r²SCAN predicts that Ba3Lu3H2O6F in C2 has a formation energy of -3.04 eV atom⁻¹.
r²SCAN gives Co15Pt5Cu7Ge in P-3m1 a formation energy of -0.06 eV atom⁻¹.
r²SCAN gives NaAg3Th2O6 in C2/m a formation energy of -2.25 eV atom⁻¹.
r²SCAN gives SrCaCuSF3 in P4/nmm a formation energy of -3.10 eV atom⁻¹.
HSE06 predicts that GdTiNbO6 in P21/c has a formation energy of -3.22 eV atom⁻¹.
SCAN predicts that Al7O9N in C2/m has a formation energy of -3.13 eV atom⁻¹.
r2SCAN+rVV10 predicts that RbCa2AsI2 in P-3m1 has a formation energy of -1.64 eV atom⁻¹.
HSE06 gives TiO2 in P6222 a formation energy of -3.14 eV atom⁻¹. Measurements on TiO2 (phase not stated) find a formation enthalpy of -945.4 kJ/mol.
r2SCAN+U gives YBi2SbO6 in P2/c a formation energy of -2.07 eV atom⁻¹.
r2SCANh gives CuZn23Mo7TcN32 in Cm (NSP calculation) a formation energy of -0.31 eV atom⁻¹.
r2SCAN+rVV10 predicts that Sb8O9 in C2 (NSP calculation) has a formation energy of -1.14 eV atom⁻¹.
r²SCAN gives La2Ru2Sn in C2/c a formation energy of -0.48 eV atom⁻¹.
r²SCAN gives HgZn4Ga16Ge3As24 in P2 a formation energy of -0.34 eV atom⁻¹.
r2SCAN+rVV10 predicts that Ba2CdTeO6 in I4/m has a formation energy of -2.25 eV atom⁻¹.
r2SCAN+rVV10 gives K4MgBr6 in R-3c a formation energy of -1.92 eV atom⁻¹.
r²SCAN predicts that Hf5MnGa3 in P63/mcm has a formation energy of -0.34 eV atom⁻¹.